r2SCAN run on AlB2-type yttrium diboride (#191), -0.75% equibiaxial strain in (10-10) finished: mean density of states in a window of roughly ±0.2 eV centred on EF = 0.282 states/eV per atom, mean magnitude of the group velocity on the Fermi surface = 6.516 10⁵ m/s, E(ε) − E(0) = 1.796 meV atom⁻¹, mean in-plane stress (negative in compression) = -3.222 GPa
PBEsol run on TiMo2CN2 (#187) finished: mean density of states in a window of roughly ±0.2 eV centred on EF = 0.355 states/eV per atom, G_VRH = 238.3 GPa, modulus of elasticity (Hill average) = 581.6 GPa, elastic stiffness c11 = 635.6 GPa, elastic stiffness c12 = 216.0 GPa, elastic stiffness c13 = 147.3 GPa